Calculated properties

According to DFT-PBEsol, HgBa2CdO4 (space group P4/mmm, tetragonal) (on the lattice of HgBa2CuO4) has a mean nearest-neighbour distance of 2.180 Å and an avg. NN distance at the Cd site (4 neighbors) of 1.938 Å.

According to DFT (r2SCAN), zinc blende InSb (+3% biaxial strain in the (001) plane, other dimensions held) has a mean nearest-neighbour distance of 2.897 Å, a shortest Sb nearest-neighbour distance of 2.897 Å and a maximum distance from Sb to its first-shell neighbors of 2.897 Å.

According to DFT-PBEsol, Nb2Al2CN3 (space group Cmmm, orthorhombic) (on the lattice of Nb2V2CN3) has a mean nearest-neighbour distance of 2.110 Å and an avg. NN distance at the Al site (6 neighbors) of 2.135 Å.

According to DFT (LDA), ScAlO3 (space group C2/m, monoclinic) (on the lattice of GaAlO3) has a mean nearest-neighbour distance of 1.869 Å and an avg. NN distance at the Sc site (4 neighbors) of 1.926 Å.

At the DFT-PBE level, Ta2Co (space group I4/mcm) (+2% biaxial strain in the (001) plane, other dimensions held) shows a mean nearest-neighbour distance of 2.599 Å, a shortest Co nearest-neighbour distance of 2.488 Å and a maximum distance from Co to its first-shell neighbors of 2.654 Å.

According to DFT-PBEsol, NbWAsP3 (space group Cm, monoclinic) (+2.4% biaxial strain in the (001) plane, other dimensions held) has a mean nearest-neighbour distance of 2.484 Å, a shortest As nearest-neighbour distance of 2.630 Å and a maximum distance from As to its first-shell neighbors of 2.916 Å.

At the DFT-PBEsol level, GeZr2TiO8 (space group I-4, tetragonal) (on the lattice of HfZr2TiO8) shows a mean nearest-neighbour distance of 1.889 Å and an avg. NN distance at the Ge site (4 neighbors) of 1.792 Å.

According to DFT-PBEsol, SnSi3C2Ge2 (space group Pmm2) (+2.4% biaxial strain in the (100) plane, other dimensions held) has a mean nearest-neighbour distance of 2.107 Å, a shortest C nearest-neighbour distance of 1.934 Å and a maximum distance from C to its first-shell neighbors of 2.054 Å.

According to DFT-PBEsol, Ta3SnSe6 (space group P63/mcm) (on the lattice of Ta3SnS6) has a mean nearest-neighbour distance of 2.561 Å and an avg. NN distance at the Se site (3 neighbors) of 2.554 Å.

According to DFT-PBE, Ga2AlNSb2 (space group I-4m2, tetragonal) (on the lattice of Ga2AlNAs2) has a mean nearest-neighbour distance of 2.259 Å and an avg. NN distance at the Sb site (4 neighbors) of 2.495 Å.

According to DFT-PBEsol, MgZnO2 (space group P3m1, trigonal) (+2% uniaxial strain along [0001], other dimensions held) has a mean nearest-neighbour distance of 1.985 Å, a shortest Mg nearest-neighbour distance of 1.973 Å and a maximum distance from Mg to its first-shell neighbors of 2.004 Å.

According to DFT-PBE, KRbAu2 (space group Fm-3m, cubic) (-2.4% biaxial strain in the (001) plane, other dimensions held) has a mean nearest-neighbour distance of 3.505 Å, a shortest K nearest-neighbour distance of 3.505 Å and a maximum distance from K to its first-shell neighbors of 3.505 Å.

At the DFT (LDA) level, a nanosheet of TiSSe (on the lattice of HfSSe) shows a mean nearest-neighbour distance of 2.473 Å, a thickness t measured between outermost atomic centres of 2.735 Å and an avg. NN distance at the Ti site (6 neighbors) of 2.502 Å.

According to DFT-PBE, 4H-Ag (space group P63/mmc) (+6.75% shear strain between [1-100] and [0001]) has a mean nearest-neighbour distance of 2.877 Å, a shortest Ag nearest-neighbour distance of 2.871 Å and a maximum distance from Ag to its first-shell neighbors of 3.065 Å.

At the DFT-PBE level, Cr3B4 (space group Immm, orthorhombic) (+2% biaxial strain in the (001) plane, other dimensions held) shows a mean nearest-neighbour distance of 1.943 Å, a shortest Cr nearest-neighbour distance of 2.146 Å and a maximum distance from Cr to its first-shell neighbors of 2.352 Å.

At the DFT-PBE level, LuYAl2O6 (space group Imm2, orthorhombic) (on the lattice of LaYAl2O6) shows a mean nearest-neighbour distance of 2.003 Å and an avg. NN distance at the Lu site (12 neighbors) of 2.694 Å.